bare, unpassivated (10-10) GaN, surface Ga atom (bonded to 3 N, and to F of the adsorbate; 0.1 Å below the adsorbate-free surface's top heavy atom) beside intact adsorbed BF3, adsorption density 1.01 nm⁻² | PBEsol ΔSCF on r2SCAN+rVV10 geometries (remark: its lab check passed, but had no case like this; partly dissociated, with a bond stretched by over 18%; its calibration, in a metal, may not carry over) | Ga 2p3/2 BE (vs. E_vac of the adsorbate-free surface, one-point calibration to experiment): 1121.93 eV
clean (010) surface of β-Ga2O3, surface Ga atom (bonded to 5 O, and to O of the adsorbate; 1.6 Å below the adsorbate-free surface's top heavy atom) beside intact adsorbed HCOOH, adsorption density 0.73 nm⁻² | PBEsol ΔSCF on r2SCAN+rVV10 geometries (remark: its lab check passed, but had no case like this; the surface is metastable, as it has a lower form; its calibration, in a metal, may not carry over; at best metastable, as a reacted form is lower; a bond of the surface opens) | Ga 2p3/2 BE (vs. E_vac of the adsorbate-free surface, one-point calibration to experiment): 1122.95 eV